With HISS + one-dimensional multiphonon theory with HSE06 coupling, we obtain for the (Ga_Si + Sn_Si) complex in Si-I (μ_tot(q = 0) = 1 μB, μ_tot(q = -1) = 0 μB) (remark: the pair isn't bound at some charges; from an extrapolated curve; near or past the s-wave limit, so it only shows fast capture; such values missed their lab check badly, and real capture can be far faster) a direct multiphonon capture cross-section at 300 K (hole capture at charge -1) of 1.5e-13 cm². With DD-r2SCAN + one-dimensional multiphonon theory with HSE06 coupling, we obtain for the (Mg_Zn + V_Zn) complex in InGaZnO4 (P2/m, No. 10) (ordered cations, spin moment of 1 μB in the +1 charge state and 0 μB in the 0 charge state) (remark: one charge is never the lowest (negative U); from an extrapolated curve; near or past the s-wave limit, so it only shows fast capture; such values missed their lab check badly, and real capture can be far faster) a direct multiphonon capture cross-section at 300 K (hole capture at charge 0) of 1.2e-14 cm².